Calculated properties

slab model of the orthorhombic Pca21 ZrO<sub>2</sub> (001) surface (free-standing, 6 cation layers), polar c axis, 2 NH<sub>3</sub> adsorbed on each surface per 27 Å² cell, surfaces labeled by the as-cut polarization by HSE06 on r2SCAN+rVV10 geometries (remark: not checked against measurements; the lowest empty level may be a vacuum state; the film left that phase as it relaxed, and what it became depends on the search; sensitive to the arrangement of H; the k-mesh can miss a band edge) → electron affinity of the positive polar surface 0.54 eV, electron affinity E<sub>vac</sub> − E<sub>C</sub> on the side with negative bound polarization charge 1.80 eV, calculated VBM–CBM gap (counting any surface states) 3.89 eV
a free-standing (110) film of 8 cation layers cut from monoclinic (P21/c) HfO2, at +1.5% biaxial strain, bare by one-shot HSE06 on r2SCAN+rVV10 orbitals and geometries (remark: not checked against measurements; the k-mesh can miss a band edge) → electron affinity from the bulk CBM, averaged over both surfaces 1.16 eV